Computed values

| Crystal | Symmetry | Method | Volume per atom [A^3/atom] |
|---|---|---|---|
| monoclinic Rb4BiAl(IO3)10 | C2 | r²SCANh | 17 |